Calculations on tetragonal HfPdCuSi<sub>2</sub> (I-4m2) with DFT-r2SCAN yield a ρλ along the c-axis of 15.42 10⁻¹⁶ Ω m².
With DFT-r2SCAN, we obtain for TaV (P4/nmm) (2 + 2 superlattice) a ρλ along the c-axis of 5.513 10⁻¹⁶ Ω m².
With DFT-r2SCAN, we obtain for Ti2NP (R3m) (on the lattice of Ti2NAs) a ρλ along the c-axis of 60.05 10⁻¹⁶ Ω m².
Calculations on AlB2-type HfB<sub>2</sub> with DFT-r2SCAN yield a ρλ along the c-axis of 23.18 10⁻¹⁶ Ω m².
Calculations on LaSiGe (P6/mmm) with DFT-PBEsol yield a ρλ along the c-axis of 14.40 10⁻¹⁶ Ω m².
With DFT-r2SCAN, we obtain for tetragonal Y<sub>2</sub>ScRh<sub>3</sub> (P4/mmm) a ρλ along the c-axis of 12.62 10⁻¹⁶ Ω m².
Calculations on tetragonal Zr<sub>2</sub>PdSb<sub>3</sub> (P-4m2) with DFT-PBEsol yield a ρλ along the c-axis of 69.41 10⁻¹⁶ Ω m².
Calculations on trigonal BaLaSi<sub>2</sub>Ge<sub>2</sub> (P-3m1) (fixed BaLaAl<sub>2</sub>Ge<sub>2</sub> cell) with DFT-PBEsol yield a ρλ along the c-axis of 23.28 10⁻¹⁶ Ω m².
With DFT-PBEsol, we obtain for tetragonal ScRhAu<sub>2</sub> (P4/mmm) a ρλ along the c-axis of 55.86 10⁻¹⁶ Ω m².
Calculations on hexagonal ScAlB<sub>4</sub> (P6/mmm) (m/n superlattice, m = 1, n = 1) with DFT-r2SCAN yield a ρλ along the c-axis of 8.067 10⁻¹⁶ Ω m².
With DFT-r2SCAN, we obtain for Ti3Zn2Al (P4/mmm) a ρλ along the c-axis of 19.15 10⁻¹⁶ Ω m².
With DFT-r2SCAN, we obtain for tetragonal Ba<sub>2</sub>AuCu (P4/mmm) a ρλ along the c-axis of 12.23 10⁻¹⁶ Ω m².
With DFT-r2SCAN, we obtain for trigonal BaLaAl<sub>2</sub>Ge<sub>2</sub> (P-3m1) a ρλ along the c-axis of 43.50 10⁻¹⁶ Ω m².
Calculations on hexagonal La<sub>2</sub>Ni<sub>2</sub>SiAs (P-6m2) with DFT-PBEsol (remark: doubtful: two programs disagree under PBEsol) yield a ρλ along the c-axis of 161.2 10⁻¹⁶ Ω m².
Calculations on tetragonal TaNb<sub>2</sub>Rh<sub>3</sub> (P4/mmm) with DFT-r2SCAN yield a ρλ along the c-axis of 7.072 10⁻¹⁶ Ω m².
Calculations on PdCu2Al3 (P4/mmm) with DFT-r2SCAN yield a ρλ along the c-axis of 16.11 10⁻¹⁶ Ω m².
Calculations on hexagonal Lu<sub>2</sub>Mg (P6<sub>3</sub>/mmc) (fixed Lu<sub>2</sub>In cell) with DFT-PBEsol yield a ρλ along the c-axis of 18.00 10⁻¹⁶ Ω m².
With DFT-PBEsol, we obtain for trigonal Hf<sub>2</sub>CoPdGe<sub>2</sub> (P3m1) (remark: doubtful: two programs disagree under PBEsol) a ρλ along the c-axis of 68.35 10⁻¹⁶ Ω m².
Calculations on tetragonal TaIrNiZn (I-4m2) with DFT-PBEsol (remark: doubtful: two programs disagree under PBEsol) yield a ρλ along the c-axis of 69.17 10⁻¹⁶ Ω m².
Calculations on tetragonal HfNi<sub>2</sub>Si<sub>2</sub> (I4/mmm) (+2% axial strain in the [001] direction) with DFT-PBEsol yield a ρλ along the c-axis of 7.143 10⁻¹⁶ Ω m², a strain energy of 2.752 meV/atom and an axial stress under uniaxial loading (tensile positive) of 3.471 GPa.
Calculations on tetragonal BaPtZn<sub>2</sub>Sn (I4mm) with DFT-r2SCAN yield a ρλ along the c-axis of 24.17 10⁻¹⁶ Ω m².
Calculations on hcp Zn (P6<sub>3</sub>/mmc) with N12 yield a ρλ along the c-axis of 7.120 10⁻¹⁶ Ω m².
Calculations on tetragonal Y<sub>4</sub>MgAg (P4/mmm) with DFT-r2SCAN yield a ρλ along the c-axis of 22.18 10⁻¹⁶ Ω m².
Calculations on Y3AuZn2 (P4/mmm) with DFT-r2SCAN yield a ρλ along the c-axis of 19.00 10⁻¹⁶ Ω m².
With DFT-r2SCAN, we obtain for tetragonal Ag<sub>5</sub>Y (P4/mmm) (fixed Mg<sub>5</sub>Y cell) a ρλ along the c-axis of 15.04 10⁻¹⁶ Ω m².
Calculations on tetragonal CaLa<sub>2</sub>Zn (P4/mmm) with DFT-r2SCAN yield a ρλ along the c-axis of 19.84 10⁻¹⁶ Ω m².
Calculations on YAu2Zn3 (P6/mmm) (on the lattice of YNi2Zn3) with DFT-PBEsol yield a ρλ along the c-axis of 9.271 10⁻¹⁶ Ω m².
Calculations on tetragonal PdPtGe (P4/nmm) (fixed PdNiGe cell) with DFT-r2SCAN yield a ρλ along the c-axis of 45.95 10⁻¹⁶ Ω m².
Calculations on tetragonal RuAl<sub>5</sub> (P4/mmm) with DFT-r2SCAN yield a ρλ along the c-axis of 16.37 10⁻¹⁶ Ω m².
Calculations on tetragonal Ca<sub>2</sub>LaAlN (P4/mmm) (fixed Ca<sub>2</sub>LaInN cell) with DFT-r2SCAN yield a ρλ along the c-axis of 13.95 10⁻¹⁶ Ω m².
With DFT-PBEsol, we obtain for CaIrP (P-6m2) (remark: doubtful) a ρλ along the c-axis of 32.83 10⁻¹⁶ Ω m².
Calculations on trigonal W<sub>5</sub>Mo (P-3m1) (fixed Ta<sub>5</sub>Mo cell) with DFT-r2SCAN yield a ρλ along the c-axis of 9.666 10⁻¹⁶ Ω m².